With DFT (PBEsol), we obtain for rutile-structured TiO₂ with 1 gadolinium substituted for titanium and 1 interstitially incorporated hydrogen per 16 formula units (lowest-energy arrangement identified, unstressed, P1, a ≤ b in the ideal rutile setting, single-domain constant-strain response at 0 K) (remark: the same calculation in r2SCAN+rVV10 missed its lab check; the rutile cell can't hold a distortion that may lower it; the cell is polar, so this may be a frozen ferroelectric's response; undoped rutile TiO2 comes out much too soft) a lowest principal static permittivity of 128, a middle principal static permittivity of 195 and a highest principal static permittivity of 263.
With r2SCAN+rVV10 with PBEsol's Born charges and ε∞, we obtain for perovskite BaTiO3 with 2 Ca for Ba and 2 Zr for Ti in 8 formula units (one quasi-random cell, stress-free, space group Cm, pseudocubic axes a ≤ b ≤ c, single domain at 0 K and fixed strain) (remark: this method missed its lab check; functionals disagree over twofold along one direction; the cell is polar, so this may be a frozen ferroelectric's response; its symmetry isn't settled) a lowest principal static permittivity of 23.4, a middle principal static permittivity of 59.2 and a highest principal static permittivity of 60.8.
With DFT (PBEsol), we obtain for In/Ta-substituted CaTiO₃ in the perovskite structure (1 Ti-site In and 1 Ti-site Ta per 8 f.u.) (most stable configuration found, fully relaxed, P1 symmetry, pseudocubic a ≤ b ≤ c, clamped single-domain values at 0 K) (remark: the same calculation in r2SCAN+rVV10 missed its lab check; the cell is polar, so this may be a frozen ferroelectric's response; r2SCAN+rVV10 overestimates undoped CaTiO3's permittivity) a lowest principal static permittivity of 80.5, a middle principal static permittivity of 92.0 and a highest principal static permittivity of 180.
Calculations on perovskite SrHfO₃:C (1 C_Hf per 8 f.u.) (relaxed to zero stress, space group P1, pseudocubic a ≤ b ≤ c, monodomain at 0 K, strain clamped) with DFT (PBEsol) (remark: the same calculation in r2SCAN+rVV10 missed its lab check) yield a lowest principal static permittivity of 23.0, a middle principal static permittivity of 23.4 and a highest principal static permittivity of 29.2.